Computed values

monoclinic TlBa2PbO6 [#12] was studied in r2SCAN+rVV10, where its V/N equals 15.6 A^3/atom. Within DFT (r2SCAN), monoclinic Hf2Ta2O9 [#10] is found to have a bulk modulus B0 of 200 GPa.